Calculated properties

We ran r2SCAN on tetragonal BiInSb2O8 [I-4, No. 82] and found that its hole eff. mass (directional harmonic avg.) is 1.959 m_0.

When pyrochlore In2Si2O7 (P = 5 GPa) is calculated with r2SCAN, the hole eff. mass (directional harmonic avg.) is 1.604 m_0.

We ran r2SCAN+D3(BJ) on C2H8IN [C2/m] (at 1.5 GPa) (remark: doubtful) and found that its hole eff. mass (directional harmonic avg.) is 1.587 m_0.

We ran HLE16 on tetragonal ZrKRbCl6 [I-4, No. 82] (remark: doubtful) and found that its hole eff. mass (directional harmonic avg.) is 7.630 m_0.

When monoclinic B6P5As [Cm, No. 8] (under +3.38% shear between [001] and [010]) is calculated with GFN1-xTB (tight binding), the hole eff. mass (directional harmonic avg.) is 0.241 m_0, the strain-induced change in total energy is 6.080 meV per atom and the shearing stress (τ) is 4.744 GPa.

When monoclinic Ag2MgSiTeSe3 [Cm, No. 8] is calculated with OFR2 (remark: doubtful), the hole eff. mass (directional harmonic avg.) is 0.348 m_0.

Experimentally, unstrained NiO (rocksalt, Fm-3m) has a hole mass of 6 m_e. We ran r2SCAN on rhombohedral NiO [R-3m, No. 166] (uniaxially strained by +0.75% along [1-100]) (remark: doubtful) and found that its hole eff. mass (directional harmonic avg.) is 1.100 m_0.

When tetragonal Be4CsAs3 [P4/mmm, No. 123] is calculated with r2SCAN, the hole eff. mass (directional harmonic avg.) is 0.282 m_0.

When monoclinic BiAuTe [C2/c, No. 15] is calculated with r2SCAN (remark: doubtful: the gap is so narrow that the bands may be inverted), the hole eff. mass (directional harmonic avg.) is 0.312 m_0.

When monoclinic ZrBaO3 [P2_1/m, No. 11] is calculated with LDA (remark: doubtful), the hole eff. mass (directional harmonic avg.) is 3.008 m_0.

We ran PBEsol on LaYO2Te [I4mm] (-2.4% biaxial strain in the (001) plane) and found that its hole eff. mass (directional harmonic avg.) is 0.429 m_0, its strain-induced change in total energy is 14.02 meV per atom and its ⟨σ_∥⟩ (tension positive) is -4.811 GPa.

When H6SeSBr2 [R3m] is calculated with r2SCAN+D3(BJ) (remark: doubtful: it relaxed to a cell whose proportions differ from the given one's by over 8%), the hole eff. mass (directional harmonic avg.) is 0.811 m_0.